First-principles data

Within r²SCAN, a Si dangling bond (backed by one Ge, one O and one Si) with Sb in place of the Si near the interface of HfO2/SiO2 on Si0.5Ge0.5(001) strained to Si (interface 1 (upper (001) face of Si<sub>0.5</sub>Ge<sub>0.5</sub> under SiO<sub>2</sub>), 0.6 Å into Si<sub>0.5</sub>Ge<sub>0.5</sub>) (remark: one site in one model; one charge is only metastable; the same calculation in HSE06 missed its lab check) is found to have a (0/-1) charge transition level above the VBM of Si<sub>0.5</sub>Ge<sub>0.5</sub> of 0.78 eV, a (0/-2) charge transition level above the VBM of Si<sub>0.5</sub>Ge<sub>0.5</sub> of 0.73 eV and a (-1/-2) charge transition level above the VBM of Si<sub>0.5</sub>Ge<sub>0.5</sub> of 0.69 eV.
Within TASK, a missing silicon atom near the interface of pseudomorphic Si<sub>0.5</sub>Ge<sub>0.5</sub> on Si(001) (2.0 Å deep on the Si side of interface 1, 4 Si bonds at the site) (remark: one site in one model; a nearby site is lower; a lower state of another sort isn't counted; the same calculation in HSE06 missed its lab check) is found to have a (0/-1) charge transition level above the VBM of Si<sub>0.5</sub>Ge<sub>0.5</sub> of 0.17 eV and a (-1/-2) charge transition level above the VBM of Si<sub>0.5</sub>Ge<sub>0.5</sub> of 0.14 eV.
Within HISS, a Si vacancy close to the SiO<sub>2</sub>/strained Si<sub>0.5</sub>Ge<sub>0.5</sub>(001) interface (in-plane lattice constant of Si) (4.9 Å into Si<sub>0.5</sub>Ge<sub>0.5</sub> from interface no. 1, site having 2 Ge and 2 Si atoms as bonding partners) (remark: one site in one model; a nearby site is lower; a lower state of another sort isn't counted; the same calculation in HSE06 missed its lab check) is found to have a (-1/-2) charge transition level above the VBM of Si<sub>0.5</sub>Ge<sub>0.5</sub> of 0.81 eV.